Computed values

DSH gives a strontium substitutional on potassium (Sr_K) (site 1 of 2) in rhombohedral LaK3Br6 (R-3, rhombohedral) (sublattice concentration 1/12) a calculated widest gap near the Fermi level of 6.407 eV and a largest spin moment on one atom of 0.106 μB.
r²SCAN predicts that cubic HgCs2F6 (Fm-3m, cubic) (remark: doubtful: the cells may be in different spin or electronic states, so their differences needn't come from the stated change) has a density of states within about 0.2 eV of the Fermi level of 1.124 states/eV per atom.